Calculated properties

According to B3LYP-D4/C-PCM, the third transition state in the aqueous oxidation of the Ge-Si bond of Ge(OH)2F-SiH3 (a cluster model of SiGe) by HO2⁻ (3 further explicit waters, etchant at 1 mol/L, multistep oxidation; at this point: Ge-O forms, Ge-Si breaks, O-O breaks and H transfer) has an internuclear distance of the scissile Ge–Si bond to the leaving group of 2.797 Å, an imaginary frequency (absolute value) of 322 cm⁻¹, a forming Ge–O bond distance of 2.484 Å and an attack angle relative to the bond to the leaving group of 38 °. According to B3LYP-D4/C-PCM, the first transition state in the aqueous cleavage of the Ge-Si bond of Ge(SiH3)3-SiH3 (a cluster model of SiGe) by F⁻ with NH4⁺ (3 further explicit waters, etchant at 1 mol/L, its parts already together, direct path with no adduct; at this point: Ge-F forms, Ge-O forms and Ge-Si breaks) has an internuclear distance of the scissile Ge–Si bond to the leaving group of 3.798 Å and an imaginary frequency (absolute value) of 63 cm⁻¹. At the B3LYP-D4/C-PCM level, the first intermediate in Ge–Si bond rupture by aqueous HF2⁻ attack on a Ge(SiH3)(OH)2–SiH3 cluster representing SiGe (6 further explicit waters, etchant at 1 mol/L, associative path; at this point: adduct) shows an internuclear distance of the scissile Ge–Si bond to the leaving group of 2.398 Å, a Ge-F bond length (entering group) of 2.288 Å and a ∠(new ligand–central atom–leaving group) of 86 °.